* monoclinic LiGdAg8Cd2Ge4Te8Se8 in C2, #5: r2SCAN+rVV10 calculated Eg 0.5 eV
* orthorhombic titanium gallium carbide Ti4GaC2 in Pmma, #51: r²SCAN D_calc 4.54 g/cm3, cohesive energy Ec 5.84 eV atom⁻¹, DOS at the Fermi level 0.626 per eV per atom
* HfTiO4 in I41md: r²SCAN energy gain upon hole self-trapping 0.20 eV, depth of the hole polaron level 1.10 eV
* tetragonal Ta3Au4 intermetallic in I4/mmm, #139, (001) face: r²SCAN E_surf 1.2 J/m2
* monoclinic Ir2Al9 intermetallic in P21/c, #14: r2SCAN, from the Fermi surface average plasma frequency 3.05 eV
* monoclinic Na23Ag(CN2)12 in Cm, #8: r²SCAN total magnetic moment per atom 0.0 μB per atom
* tetragonal NaTa6Nb2Ge8Sb8 in P4/nmm, #129: r2SCAN+rVV10 total magnetic moment per atom 0.0 μB per atom
* PbS in Cmcm: r2SCAN+rVV10 total magnetic moment per atom 0.0 μB per atom
* Ac2ScN3 in C2/c: r²SCAN D_calc 8.02 g/cm3, energy relative to the most stable decomposition products 86 meV/atom, cohesive energy Ec 5.74 eV atom⁻¹
* NaLi4Mg4Zn5BeAl5Te20 in I-4, (122) surface: r²SCAN (remark: may be polar) E_surf 0.4 J/m2
* orthorhombic titanium tantalum boride Ti2TaB4 (107) surface in Imm2, #44: r²SCAN E_surf 3.4 J/m2
* BiBeSiBO6 in Pca21: DD-RSH-CAM with spin-orbit coupling calculated DD-RSH-CAM minimum direct gap minus fundamental gap 0.00 eV
* hexagonal tungsten molybdenum oxide WMoO6 in P-6, #174: r2SCAN+rVV10 B0 47 GPa
* SrLa5Al8Th2O24 in P-4m2: r²SCAN formation enthalpy -3.6 eV atom⁻¹
* monoclinic silver copper tin telluride AgCuSnTe3 (100) surface in P21/m, #11: r2SCAN+rVV10 (remark: perhaps lowered by a distortion) E_surf 0.4 J/m2
* hexagonal mercury zirconium nitride HgZr4N3 in P63/mmc, #194: GGA-PBEsol B0 192 GPa
* In16Ga15Si2P31 in Pm, no spin: r2SCANh cell volume per atom 23 Å3/atom
* trigonal Sn2(BF4)F3 in P3m1, #156, spin polarisation off: r2SCAN+rVV10 D_calc 3.78 g/cm3, cohesive energy Ec 4.65 eV atom⁻¹
* orthorhombic silver niobium selenide Ag2Nb3Se6 (001) surface in Pbcn, #60: r²SCAN work function φ 4.6 eV
* orthorhombic CuHgBe2AlTe5 in C222, #21: SCAN formation enthalpy -0.3 eV atom⁻¹
* triclinic Cs6Ta5NbBrF35 in P1, #1: HSE calculated SOC-corrected band gap 4.38 eV
* cubic MgPd4 intermetallic in P213, #198, (201) face: r²SCAN E_surf 1.5 J/m2
* orthorhombic barium yttrium silver sulfide BaYAgS3 in Cmcm, #63: r2SCAN+rVV10 total magnetic moment per atom 0.0 μB per atom
* rhombohedral zirconium lead carbide Zr3Pb2C2 in R-3m, #166: GGA-PBEsol B0 115 GPa